Task: estimate the PBEsol result for B$_{2}$NP [R3m] (+2.4% uniaxial strain along [0001], other dimensions held).
Answer: average nearest-neighbor distance 1.700 angstrom, shortest B–X distance (X in the first shell) 1.599 angstrom and largest B–ligand distance in the first coordination shell 2.010 angstrom